Calculations on an O atom (bonded to 2 In and 1 Ga; 2.80 Å from the defect) at interstitial H (charge +1; as a hydroxyl; nearest metals Zn at 2.4 Å, In at 2.6 Å, Zn at 2.6 Å, Zn at 2.8 Å and In at 2.9 Å) in low-density a-InGaZnO₄ (ρ = 5.24 g/cm³) with LAK on r²SCAN geometries (remark: such values missed their lab check; a learned potential made the glass) yield a ¹⁷O C_Q of 5.10 MHz.